AlOCl on CdPSe3; r²SCAN+rVV10; binding energy per unit area: 10.8 meV/Å^2; interlayer distance: 3.49 Å; potential step due to the interface dipole: -0.0706 eV